Calculated properties

| Formula | Functional | Result |
|---|---|---|
| ZnTe, doped with 10^20.15 cm⁻³ P, grown at 830 °C with anion share 0.2 and 10^−1 bar of hydrogen, annealed at 450 °C | VASP (PBEsol) | log10 of the holes per cm³ 20.15; log10 of the solubility per cm³ 20.15; supersaturation -0.00206 eV |
| GaSb (dopant: Be, doping density: 10^19.62/cm³, growth: 400 °C at anion share 0.5) | VASP (PBEsol) | log10 of the holes per cm³ 19.62; log10 of the compensating charge per cm³ 12.22; supersaturation -0.171 eV |